Crystal  Space group  System  experimental value  Functional  Remark  E_surf [J m-2]
AuGaTe₂ (112̄0) surface  P3m1  thickness t = 6.6 Å  -  DFT-LDA  -  0.26
ordered Cd₀.₂Hg₀.₈S (100) surface  Imm2  thickness t = 8.3 Å  -  r2SCAN meta-GGA  -  0.26
Fe3Sn  P63/mmc  (0001) surface, 6.4 Å film  -  SevenNet-0 (machine-learned potential)  -  1.39
PdNi₂ (112̄0) surface  P3̄m1  thickness t = 5.2 Å  -  DFT (PBEsol)  -  2.21
LiAlO2  P41212  (001) surface, 6.3 Å film  -  PBEsol+D3  doubtful: it includes the strain energy of another functional's geometry  1.85
orthorhombic nickel monogermanide (010) surface  -  thickness t = 5.1 Å  -  SevenNet-l3i5 (machine-learned potential)  -  1.16
LuSi₂ (lutetium disilicide)  P6/mmm  (112̄0) face, thickness t = 6.1 Å  -  DFT (PBE)  -  0.64
YInAl2N4  R3m  (11-20) surface, 4.7 Å film  -  PET-MAD-S 1.6 (machine-learned potential)  -  1.24
SrBiO₂Cl (100) surface  Cmcm  thickness t = 8.5 Å  -  PET-OMat-S (machine-learned potential)  -  0.87
alpha-aluminium (001) surface  -  thickness t = 4.0 Å  Al (Fm-3m): mean surface energy = 1.08 J/m² (solid at melting point)  DFT (PBEsol)  doubtful: it includes the strain energy of another functional's geometry  1.14
Na2MgCl4  Pbam  (100) surface, 13.7 Å film  -  PBEsol+D3  doubtful: it includes the strain energy of another functional's geometry  0.57
Ca₂NCl (calcium nitride chloride)  P3̄m1  (112̄0) face, thickness t = 5.4 Å  -  DFT (PBE)  -  0.89
Mg₂ZnO₃ (010) surface  Immm  thickness t = 8.5 Å  -  PW91  doubtful: it includes the strain energy of another functional's geometry  0.72
LaPd2In  P63/mmc  (10-10) surface, 12.0 Å film  -  DFT (PBEsol)  -  1.40
TiTaC2  P4/mmm  (110) surface, 8.8 Å film  -  DFT (PBEsol)  -  1.78
rock-salt ScN  Fm-3m  (110) surface, 9.6 Å film  -  DFT (PBEsol)  doubtful: it includes the strain energy of another functional's geometry  2.81
NbW₂Mo₃ (010) surface  Amm2  thickness t = 9.0 Å  -  DFT (PBE)  -  2.88
ordered Sn₀.₅Ge₀.₅O₂ (001) surface  P2₁/c  thickness t = 10.2 Å  -  DFT (PBEsol)  -  1.46
MnS₂ (manganese disulphide)  Pa3̄  (001) face, thickness t = 5.4 Å  -  SevenNet-0 (machine-learned potential)  -  0.60
theta-Al2O3  C2/m  (110) surface, 11.4 Å film  Al2O3 (phase not stated): mean surface energy = 0.905 J/m² (polycrystal)  SevenNet-0 (machine-learned potential)  -  1.80
PtNiGeSi (100) surface  Pmn2₁  thickness t = 3.5 Å  -  DFT (PBE)  doubtful: it includes the strain energy of another functional's geometry  1.07
FeAs2  Pnnm  (010) surface, 14.7 Å film  -  DFT-LDA  doubtful  1.75
wurtzite InN  P63mc  (11-20) surface, 3.6 Å film  -  DFT (PBE)  -  1.05
Hf₅C₂N₃ (100) surface  R3̄m  thickness t = 5.6 Å  -  PET-OMAD-S (machine-learned potential)  -  3.66
HfZrCN (112̄0) surface  R3m  thickness t = 4.9 Å  -  DFT (PBE)  doubtful: it includes the strain energy of another functional's geometry  3.27
ZrNbCN  P3m1  (11-20) surface, 4.7 Å film  -  DFT (PBEsol)  -  3.19
CdSiN2  R3m  (11-20) surface, 7.8 Å film  -  WC  doubtful: it includes the strain energy of another functional's geometry  0.64
Mg4S2SeTe  P3m1  (11-20) surface, 8.4 Å film  -  DFT (PBE)  doubtful: it includes the strain energy of another functional's geometry  0.39
CoNiGeSi  P21  (100) surface, 13.5 Å film  -  DFT (PBEsol)  -  1.12
rock-salt CaO  Fm-3m  (001) surface, 19.4 Å film  CaO (Fm-3m): mean surface energy = 1.37 J/m² (powder, 296 K, surface enthalpy from heat of solution, heat of dissolution)  MACE-MPA-0 (machine-learned potential)  -  0.68
CuAu-type NaBi (110) surface  -  thickness t = 7.2 Å  -  DFT (PBEsol)  -  0.46
Cu2HgZn  Pmmm  (110) surface, 8.6 Å film  -  DFT (PBEsol)  -  1.04